Computed values

crystal & symmetry & system & lab value & functional & remark & result \\
\hline
Fe5RhPt2 & I4/mmm, No. 139 & - & - & MACE-MPA-0 (machine-learned potential) & - & shear modulus (VRH average) 70.79 GPa; Hill Young's modulus EH 190.4 GPa; elastic stiffness c11 310.6 GPa; elastic stiffness c12 95.92 GPa; elastic stiffness c13 195.6 GPa; elastic stiffness c33 256.6 GPa \\
Pb3MgS4 & P4/mmm & +1% biaxial strain in the (001) plane & - & DFT-r2SCAN & - & volume per atom 25.3 Å³/atom \\
ordered Ba0.25Ca0.75MgPH & I4mm, No. 107 & - & - & DFT-r2SCAN & - & unit-cell parameter a 5.873 Å; unit-cell edge length c 17.36 Å; density 2.678 g/cm³; average nearest-neighbor distance 2.462 Å \\
C6H10Cl4N4Pt & P-1, No. 2 & at 2 GPa & - & optB88-vdW & - & electron effective mass 2.38 mₑ \\
Ti3S4Te2 & P3m1, No. 156 & - & - & r2SCAN+D3(BJ) & - & density 4.489 g/cm³; average nearest-neighbor distance 2.492 Å; unit-cell parameter a 3.515 Å; unit-cell edge length c 18.22 Å; d_avg (Ti site to first-shell neighbours) 2.416 Å \\
TiAg8 & I4/mmm, No. 139 & - & - & DFT-PBEsol & - & unit-cell parameter a 8.675 Å; unit-cell edge length c 3.986 Å; density 10.08 g/cm³; average nearest-neighbor distance 2.843 Å \\
HfV2CrC4 & R3m, No. 160 & - & - & SevenNet-l3i5 (machine-learned potential) & - & E_f -0.42 eV per atom \\
TiSnS4 & I-4, No. 82 & - & - & GLLB-SC & - & electron effective mass 0.65 mₑ \\
YSb & P4/mmm, No. 123 & - & YSb (NaCl type, Fm-3m): formation enthalpy = -50 kcal/mol & DFT-HSE06 & doubtful: it relaxed to a cell whose proportions differ from the given one's by over 8% & E_f -0.99 eV per atom \\
Rb2CaMgBi2 & P-4m2 & - & - & DFT-HSE06 & - & theoretical direct gap Eg,dir 1.098 eV; hole eff. mass (directional harmonic avg.) 0.679 mₑ; shear modulus (VRH average) 10.69 GPa; Hill Young's modulus EH 26.70 GPa; elastic stiffness c11 37.78 GPa; elastic stiffness c12 6.21 GPa \\
C12H8AgN5O3 & C2, No. 5 & - & - & r2SCAN+D3(BJ) & - & unit-cell parameter a 27.10 Å; lattice parameter b 6.402 Å; unit-cell edge length c 3.569 Å; density 2.032 g/cm³; average nearest-neighbor distance 1.193 Å; lattice angle β of the conventional cell 93.73 degrees \\
Ir2VAl & Fm-3m, No. 225 & on the lattice of Mn2VAl & - & DFT (LDA) & - & theoretical band gap 0.00 eV \\
C4H3BrN2 & P21/c & at 3 GPa & - & rVV10 & without LO-TO splitting & highest phonon wavenumber at q = 0 (without LO–TO splitting) 3116 cm^-1 \\
CrMoPt2Ni12 & Cmmm, No. 65 & +1.5% shear strain between [001] and [010] & - & DFT-r2SCAN & doubtful: the run may have ended in a false, metastable or unconverged electronic or spin state & mean density of states in a window of roughly ±0.4 eV centred on EF 1.271 states/eV per atom; spin polarisation near the Fermi level -21.12 %; max. atomic spin moment ms 2.706 Bohr magnetons \\
AlGa3S4Br4 & Cm & - & - & rVV10 & - & volume per atom 25.8 Å³/atom \\
Si2CGe & Pmc21, No. 26 & - & - & r2SCAN-L & - & mean density of states in a window of roughly ±0.2 eV centred on EF 0.063 states/eV per atom \\